Calculated properties

AsIn2O6P (space group R3m) by HSE06 -> calculated band-gap energy 3.39 eV
Na2ScSbSe4 (space group P2/m) by DD-r2SCANH -> calculated band-gap energy 1.96 eV
La2SnO (space group P4/nmm) by PBEsol+SOC -> calculated band-gap energy 0.00 eV
Ag2Cu7 (space group P-31m), applied [0001]–[1-100] shear of +3% by HSE06 -> calculated band-gap energy 0.00 eV